Calculated properties

crystal, symmetry, case, method, result, lab value
trigonal NbHfCN, "P3m1, trigonal", -, WC, density of states within about 0.2 eV of the Fermi level 0.178 states/eV per atom; mean Fermi velocity 4.654 10⁵ m/s, -
B4 MgO, -, same cell size and shape as ZnO, MACE-MPA-0 (machine-learned potential), shear modulus (Hill average) 52.58 GPa; Young's modulus (Hill average) 135.7 GPa; elastic constant C11 191.9 GPa; elastic constant C12 84.91 GPa; elastic constant C13 66.08 GPa; elastic constant C33 160.3 GPa, "unstrained MgO (Fm-3m): Young's modulus = 310 GPa (ceramic, typical value); unstrained MgO (rock salt, Fm-3m): shear modulus = 130 GPa (293 K)"